Simulation summary

compound & symmetry & case & method & remark & result \\
\hline
cubic PbVO3 & Pm-3m & - & SCAN & doubtful & spin polarisation near the Fermi level 99.84 %; highest spin magnetic moment among all atomic sites 1.056 Bohr magnetons \\
Fe-Ag compound FeAg & #65 & - & DFT (PBE) & doubtful & spin polarisation near the Fermi level -62.63 % \\
RuPO3 & - & sheet & DFT (PBEsol) & doubtful & spin polarisation near the Fermi level -30.26 % \\
Ru-Co compound RuCo & #166 & - & DFT (PBEsol) & not the ground state; doubtful & spin polarisation near the Fermi level 3.47 %; highest spin magnetic moment among all atomic sites 0.618 Bohr magnetons \\
Mn3InN & Pm-3m & - & AM05 & - & spin polarisation near the Fermi level -42.75 %; highest spin magnetic moment among all atomic sites 1.085 Bohr magnetons \\
bismuth iron oxide (BiFeO$_{3}$) & #160 & - & DFT (PBE) & not the ground state; doubtful & spin polarisation near the Fermi level -58.46 % \\
manganese nickel silicide (MnNi$_{2}$Si) & #131 & - & DFT (PBE) & not the ground state & spin polarisation near the Fermi level -30.79 %; highest spin magnetic moment among all atomic sites 3.125 Bohr magnetons \\
SbVSe$_{4}$ & - & atomically thin sheet, in-plane uniaxial ε = -1.6%, ⊥ shortest lattice translation & DFT (PBEsol) & doubtful & spin polarisation near the Fermi level 22.86 % \\
hafnium vanadium sulfide (Hf$_{2}$VS$_{6}$) & - & atomically thin sheet & DFT (PBEsol) & - & spin polarisation near the Fermi level 93.87 % \\
lanthanum manganese aluminum oxide (La$_{2}$MnAlO$_{6}$) & #123 & - & DFT (PBE) & doubtful & spin polarisation near the Fermi level -46.69 % \\
Fe-Co-Ag compound Fe$_{2}$Co$_{3}$Ag$_{3}$ & #99 & uniaxially strained by +1.5% along [001], zero transverse strain & DFT (LDA) & doubtful & spin polarisation near the Fermi level -56.22 % \\
ordered Na$_{0.5}$Li$_{0.5}$MnS$_{2}$ & #25 & +0.5% biaxial strain parallel to (001) & DFT (PBE) & not the ground state; doubtful & spin polarisation near the Fermi level 70.32 % \\
tetragonal CePd2Ga2 & P4/nmm, No. 129 & (110) plane strained biaxially by -0.75% & DFT (PBEsol) & - & spin polarisation near the Fermi level 46.00 %; highest spin magnetic moment among all atomic sites 0.575 Bohr magnetons; strain energy 0.344 meV/atom; mean in-plane stress σ$_{∥}$ (positive = tensile) -0.410 GPa \\
barium copper tungsten oxide (Ba$_{2}$CuWO$_{6}$) & #225 & +3.6% [110]/[001] shear strain & DFT (PBEsol) & - & spin polarisation near the Fermi level -86.08 %; shearing stress 2.913 GPa \\
niobium vanadium oxide (NbV$_{2}$O$_{6}$) & #164 & - & r²SCAN+D3(BJ)-ATM & - & spin polarisation near the Fermi level 100 %; highest spin magnetic moment among all atomic sites 1.280 Bohr magnetons \\
lithium vanadium oxide (Li$_{8}$VO$_{6}$) & #148 & - & PW91 & doubtful & spin polarisation near the Fermi level 98.90 % \\
Ta-W-Co compound TaWCo$_{6}$ & #187 & -1% biaxial strain parallel to (10$\bar{1}$0) & DFT (PBE) & - & spin polarisation near the Fermi level 12.51 %; strain energy 3.855 meV/atom; mean in-plane stress σ$_{∥}$ (positive = tensile) -4.914 GPa \\
ordered Zr$_{0.5}$Ti$_{0.5}$Cu & #99 & (001) in-plane biaxial strain of +1%, no out-of-plane cell relaxation & DFT (PBEsol) & - & spin polarisation near the Fermi level -0.06 %; strain energy 2.085 meV/atom; mean in-plane stress σ$_{∥}$ (positive = tensile) 2.531 GPa \\
hafnium vanadium oxide (HfVO$_{4}$) & #31 & - & DFT (PBEsol) & doubtful: differences from other cells or methods may come from unequal k-meshes, smearings or other settings & spin polarisation near the Fermi level 93.98 % \\
Zr2VTiSe8 & - & sheet & DFT (PBEsol) & - & spin polarisation near the Fermi level 59.91 %; highest spin magnetic moment among all atomic sites 1.026 Bohr magnetons \\
Mn3Co5 & Im-3m & - & DFT (PBEsol) & - & spin polarisation near the Fermi level 3.32 %; highest spin magnetic moment among all atomic sites 2.718 Bohr magnetons \\
Ni-Mn compound NiMn & #123 & - & LAK & - & spin polarisation near the Fermi level -12.53 % \\
Mn-Fe-Co-Ni compound Mn$_{2}$Fe$_{2}$CoNi$_{3}$ & #99 & pressurized to 20 GPa & DFT (r2SCAN) & doubtful & spin polarisation near the Fermi level -44.25 % \\
Heusler TiCo2Sn & Fm-3m & - & DFT (PBE) & doubtful: the average over energy may be far from the value at the Fermi level itself, and can even change the other way & spin polarisation near the Fermi level 78.23 % \\
mawbyite (H$_{2}$PbFe$_{2}$As$_{2}$O$_{10}$) & - & -3% biaxial strain parallel to (100) & DFT (PBE) & - & spin polarisation near the Fermi level -20.61 %; highest spin magnetic moment among all atomic sites 3.747 Bohr magnetons; mean in-plane stress σ$_{∥}$ (positive = tensile) -5.094 GPa \\
Mg2LaNi9 & R-3m & - & optB88-vdW & doubtful & spin polarisation near the Fermi level -16.23 % \\
strontium titanium ruthenium oxide (Sr$_{2}$TiRuO$_{6}$) & #123 & - & DFT (r2SCAN) & doubtful & spin polarisation near the Fermi level -90.02 % \\
Ba2RuNbO6 & P4/mmm & - & DFT (PBE) & doubtful & spin polarisation near the Fermi level -40.90 % \\
zirconium vanadium selenide (Zr$_{2}$VSe$_{6}$) & - & atomically thin sheet & BLYP & - & spin polarisation near the Fermi level 83.11 %; highest spin magnetic moment among all atomic sites 1.112 Bohr magnetons \\
lead titanium ruthenium oxide (Pb$_{2}$TiRuO$_{6}$) & #25 & in the unit cell of Ba$_{2}$TiRuO$_{6}$ & DFT (PBE) & doubtful & spin polarisation near the Fermi level 21.48 %; highest spin magnetic moment among all atomic sites 0.471 Bohr magnetons \\
magnesium osmium oxide (MgOsO$_{3}$) & #148 & - & DFT (PBE) & doubtful & spin polarisation near the Fermi level 64.29 % \\
hafnium zirconium vanadium selenide (HfZr$_{2}$VSe$_{8}$) & #160 & pressurized to 4 GPa & DFT (PBEsol) & - & spin polarisation near the Fermi level 27.06 %; highest spin magnetic moment among all atomic sites 1.575 Bohr magnetons \\